Computed values

Q: What does r2SCAN+SOC give for WO3 [P6/mmm, no. 191]?
A: The theoretical band gap is 0.00 eV.
As measured, WO3 (phase not stated) has a band gap of 2.7 eV (indirect, approximate).

Task: estimate the HSE06+D3(BJ) result for C18H4Cl4N4S4 [P-1, no. 2].
Answer: theoretical band gap 1.86 eV

Q: What does r2SCAN+D3(BJ) give for Pt2PdSe6 [P-31m] (+1.5% shear strain between [11-20] and [1-100])?
A: The theoretical band gap is 0.00 eV.

Task: estimate the LDA result for VSn3SSe7 [P3m1, no. 156].
Answer: theoretical band gap 0.00 eV

Task: estimate the mBEEF result for NiAgCuAl [Pmmm] (+3% biaxial strain in the (001) plane, other dimensions held).
Answer: theoretical band gap 0.00 eV

Task: estimate the DD-RSH-CAM result for C2H8FN4O4P [Cc, no. 9] (-1.5% uniaxial deformation along [001], cell otherwise fixed).
Answer: theoretical band gap 9.57 eV

Task: estimate the TM result for BaCr2GaO8 [P-3, no. 147] (spin-polarized, FM).
Answer: theoretical band gap 0.00 eV

Q: What does HSE06 give for L12 TiAl3 [Pm-3m, no. 221]?
A: The theoretical band gap is 0.00 eV.
As measured, TiAl3 (phase not stated) has a band gap of 0 eV (metallic, no gap).